First-principles data

1. tetragonal CdTl2RbBr5 in #140: r2SCAN+rVV10 energy above hull 20 meV/atom, cohesive energy 2.80 eV/atom, density 5.71 g/cm³, formation energy with spin-orbit coupling -1.177 eV/atom
2. rhombohedral TiAg3Y3S8 in #166: r2SCAN bulk modulus 63 GPa
3. rhombohedral CrY3O6 in #148: r2SCAN+U mean Bader basin volume (Y) 12.7 Å³, mean Bader basin volume (Cr) 8.0 Å³, mean Bader basin volume (O) 14.7 Å³
4. orthorhombic ScMn2O4 in #74: HSE06 sizes of the largest moments within atomic spheres (Mn) 4.01 μB
5. NbVO4 in P21/c: r2SCAN+U bulk over shear modulus 2.16, longitudinal sound speed 8.17 km/s, transverse sound speed 4.37 km/s, mean sound speed 4.88 km/s, Debye temperature 657 K, minimum lattice thermal conductivity 1.9 W/(m K)
6. MgHfZn3 in Cmcm: r2SCAN mean Bader basin volume (Mg) 7.1 Å³, mean Bader basin volume (Hf) 15.8 Å³, mean Bader basin volume (Zn) 20.6 Å³
7. tetragonal In2AuNi2 in #127: r2SCAN bulk modulus 123 GPa
8. BiPtScO6 in P42nm: r2SCAN with spin–orbit coupling valence spin splitting 15 meV, conduction spin splitting 10 meV, conduction spin splitting coefficient α 0.24 eV Å
9. trigonal HgYKCl6 in #163: r2SCAN+rVV10 field gradient Vzz (Cl) 6.34 ×10²¹ V/m², field gradient's asymmetry (Cl) 0.99, quadrupole coupling size (Cl) 12.5 MHz, highest NQR line (Cl) 7.21 MHz
10. orthorhombic PtRh5V2 in #38: r2SCAN states at Fermi level with spin-orbit coupling 0.59 per eV per atom, cohesive energy with spin-orbit coupling 5.54 eV/atom
11. CsGdTeSe in P63mc: r2SCAN+rVV10 formation energy -1.8 eV per atom
12. orthorhombic IrRuMg4La2 in #38: r2SCAN absorption of a small sphere in water (400 to 700 nm) 18 μm²/μm³, absorption of a small sphere in water (700 to 1350 nm) 6.1 μm²/μm³
13. Fr2KRhF6 in Fm-3m: HSE06 theoretical least direct gap 4.62 eV, theoretical band gap with spin-orbit coupling 4.50 eV, theoretical least direct gap with spin-orbit coupling 4.50 eV
14. Pd5Se4 in P21/c: r2SCAN elastic constant (C46) 1.2 GPa
15. orthorhombic In3Zr2Hf3 in #47: r2SCAN states at the Fermi level per eV per atom of its element (Hf 5d) 0.94, states at the Fermi level per eV per atom of its element (Zr 4d) 0.99, states at the Fermi level per eV per atom of its element (In 5s) 0.028, states at the Fermi level per eV per atom of its element (In 5p) 0.36
16. orthorhombic Ni10ScLa in #47: r2SCAN plasma frequency 3.71 eV, rms Fermi velocity 3.12 ×10⁵ m/s, resistivity times mean free path 12.9 ×10⁻¹⁶ Ω m², lowest plasma frequency 3.44 eV, highest plasma frequency 4.10 eV, resistivity times mean free path along best axis 10.4 ×10⁻¹⁶ Ω m²
17. orthorhombic PdTi4C2 in #63: r2SCAN bulk modulus 192 GPa
18. rhombohedral ErHCl in #166: r2SCAN+rVV10 resistivity times mean free path along worst axis 431 ×10⁻¹⁶ Ω m²
19. TiZn5 in Cmmm: r2SCAN theoretical band gap 0.0 eV
20. orthorhombic Ra3Na4Sb4 in #71: r2SCAN+rVV10 mean Bader basin volume (Na) 10.4 Å³, mean Bader basin volume (Ra) 35.9 Å³, mean Bader basin volume (Sb) 56.6 Å³
21. tetragonal AlPd4NiP in #123: r2SCAN colour CIELAB (L*) 84, colour CIELAB (a*) 0.00, colour CIELAB (b*) 6, colour CIELAB (C*) 6
22. rhombohedral GaNiMgSr in #160: r2SCAN resistivity times mean free path along worst axis 48.4 ×10⁻¹⁶ Ω m²
23. Ga2HfBr4Cl2 in C2/m: HSE06 theoretical band gap 3.5 eV
24. triclinic BiLaCaBaO6 in #2: r2SCAN elastic constant (C11) 172 GPa, elastic constant (C12) 106 GPa, elastic constant (C13) 71.7 GPa, elastic constant (C22) 178 GPa, elastic constant (C23) 84.9 GPa, elastic constant (C33) 182 GPa
25. Zr3Bi in P21/m: r2SCAN volume 24 Å³ per atom
26. tetragonal ZnPt3Ta2 in #123: r2SCAN interband ε2 (0.5 eV) 31, interband ε2 (0.75 eV) 30, interband ε2 (1 eV) 37, interband ε2 (1.25 eV) 37, interband ε2 (1.5 eV) 36, interband ε2 (2 eV) 27
27. NbCoIr in P63/mmc, 193Ir Mössbauer spectrum: r2SCAN isomer shift against Ir metal (Ir) 1.07 mm/s
28. monoclinic MnNaCsBr4 in #11: r2SCAN+U+rVV10 electron mass (along b) 0.41 m_e, electron mass (at 3° from the normal to the bc plane) 0.44 m_e, electron mass (at 3° from c) 0.48 m_e
29. monoclinic Rb3Ge2Br7 in #14: r2SCAN+rVV10 distance to the next valence band 0.00 eV
30. rhombohedral Y8GeSi3Te4 in #166: r2SCAN+rVV10 volume 27 Å³ per atom
31. K2ThBr2Cl4 in I4/mmm: r2SCAN+rVV10 electrons per atom (filled shells, K 3p) 6.0, band centre from the valence band top (filled shells, K 3p) -12.17 eV, electrons per atom (filled shells, Th 6d) 2.2, electrons per atom (filled shells, Th 5f) 0.7, band centre from the valence band top (filled shells, Th 5f) -0.79 eV, electrons per atom (filled shells, Br 4p) 5.5
32. tetragonal YLa2Si2 in #127: r2SCAN resistivity times mean free path along worst axis 80.8 ×10⁻¹⁶ Ω m², spin polarisation of current 55 %